We ran RPBE//rev-vdW-DF2 on CN(ads) on IrAl(110), mixed Al–Ir termination (1.02 nm² cell) (remark: not checked against measurements) and found that its Ē_f per adsorbate (θ = 1.0 nm⁻², zero of energy: CH4(g), NH3(g), H2(g)) is 2.62 eV, its Ē_f per adsorbate (θ = 2.0 nm⁻², zero of energy: CH4(g), NH3(g), H2(g)) is 2.67 eV, its Ē_f per adsorbate (θ = 2.9 nm⁻², zero of energy: CH4(g), NH3(g), H2(g)) is 2.62 eV, its Ē_f per adsorbate (θ = 3.9 nm⁻², zero of energy: CH4(g), NH3(g), H2(g)) is 2.59 eV, its Ē_f per adsorbate (θ = 5.9 nm⁻², zero of energy: CH4(g), NH3(g), H2(g)) is 2.69 eV and its Ē_f per adsorbate (θ = 6.8 nm⁻², zero of energy: CH4(g), NH3(g), H2(g)) is 2.80 eV.